Simulation summary

pristine p(2×2)-reconstructed Ge(100) with buckled dimers, C atom (bonded to H, 2 C and Ru; C-C 1.42 to 1.44 Å, C-Ru 2.20 Å; one of 4 alike) of intact adsorbed Ru(EtCp)2, areal coverage of 0.78 per square nanometer by r²SCAN+rVV10 (remark: partly dissociated, with a bond stretched by over 18%) -> C–H bond length 1.08 Å, perpendicular height above the outermost heavy atom of the adsorbate-free substrate 3.0 Å
Ru(0001)-p(2×2)-O (θ = 1/4, hcp sites), C atom (bonded to 3 H and C; one of 6 alike) of intact adsorbed SiH2(NHtBu)2, areal coverage of 0.57 per square nanometer by r²SCAN+rVV10 (remark: at best metastable, as a reacted form is lower) -> C–H bond length 1.09 Å, r(C-C) 1.53 Å, perpendicular height above the outermost heavy atom of the adsorbate-free substrate 2.7 Å
α-cristobalite SiO2(101) slab with single (Q3) silanols at a coverage of 4.9 nm⁻², C atom (in C13H17O4Zr; bonded to H, 2 C and Zr; C-C 1.49 to 1.53 Å, C-Zr 2.30 Å) of the adsorbed product of the step O-Zr(MeCp)2(OMe)* + O3 → O-Zr(MeCp)(OMe)(MeCpO3)* (earlier: Zr(MeCp)2Me(OMe) binds at O-H and loses Me as CH4), areal coverage of 0.61 per square nanometer by r²SCAN+rVV10 (remark: the product may have lower forms) -> C–H bond length 1.09 Å, perpendicular height above the outermost heavy atom of the adsorbate-free substrate 2.7 Å
NH2- and NH-covered beta-phase Si3N4(0001) (6.0 and 6.0 per nm², respectively), C atom (in a molecule with no bond to the surface; bonded to 3 H and C; one of 6 alike) of intact adsorbed W(NtBu)2(NMe2)2, areal coverage of 0.67 per square nanometer by r²SCAN+rVV10 -> C–H bond length 1.09 Å, r(C-C) 1.53 Å, perpendicular height above the outermost heavy atom of the adsorbate-free substrate 3.8 Å
chlorine-passivated Si(100)-2×1 surface with a single Cl on every dimer atom, C atom (bonded to 2 H, and to Cl and Si of the surface) of intact adsorbed CH2, areal coverage of 0.85 per square nanometer by r²SCAN+rVV10 (remark: at best metastable, as a reacted form is lower) -> C–H bond length 1.09 Å, C–Cl bond length to the surface 1.85 Å, C–Si bond length to the surface 1.94 Å, perpendicular height above the outermost heavy atom of the adsorbate-free substrate 0.0 Å